Computed values

[HSE06] Cr8Sc7LaTe8O48 [P-1, No. 2]: net magnetization = 0.0 μ_B/atom
[r2SCAN] GaIr2Ba3 [P4/mmm, No. 123] (remark: the magnetic order is undecided): net magnetization = 0.0 μ_B/atom
[r2SCAN+rVV10] Ga4GeSb2Se [I-42m, No. 121]: net magnetization = 0.0 μ_B/atom
[r2SCAN+U] ordered PbHf0.5Ti0.5O3 [I4mm, No. 107]: net magnetization = 0.0 μ_B/atom
[r2SCAN] MoZrP [P-62m, No. 189]: net magnetization = 0.0 μ_B/atom
[HSE06] MgAg2SiO4 [I-4, No. 82]: net magnetization = 0.0 μ_B/atom
[r2SCAN] AuPd2Zr2 [Cmcm, No. 63]: net magnetization = 0.0 μ_B/atom
[r2SCAN] CrVC [P2_12_12, No. 18] (remark: the magnetic order is undecided): net magnetization = 0.0 μ_B/atom
[r2SCAN] Zn6Nb7 [R-3m, No. 166]: net magnetization = 0.0 μ_B/atom
[r2SCAN] Pt3Sc4Li [I4/mmm, No. 139]: net magnetization = 0.0 μ_B/atom
[r2SCAN+rVV10] Pb3NiLu5 [P-62m, No. 189]: net magnetization = 0.0 μ_B/atom
[r2SCAN] Dy5AsS5 [C2/m, No. 12] (remark: 4f moments left out): net magnetization = 0.0 μ_B/atom
[r2SCAN] PdBaS2 [Cmcm, No. 63]: net magnetization = 0.0 μ_B/atom
[r2SCANh] Ti7SnC16O48 [P-1, No. 2]: net magnetization = 0.0 μ_B/atom
[r2SCAN+rVV10] grumiplucite (Bi2HgS4) [C2/m]: net magnetization = 0.0 μ_B/atom
[r2SCAN+rVV10] CsCuZrSe3 [Cmcm]: net magnetization = 0.0 μ_B/atom